First-principles data

Compound, Space group, System, Functional, Net moment [μB per atom]
Co4Ni4N, I4/mmm, +2.4% uniaxial strain along [001], PBEsol, 0.84
MnK₂CsS₄, I-42m, -, mBJ, 0.25
Pd₂FeMn, I4/mmm, in the TiFePd₂ lattice, PBEsol+SOC, 1.86
Ni₂PdTa, P4/mmm, in the TaFeNi₂ lattice, HSE06, 0.23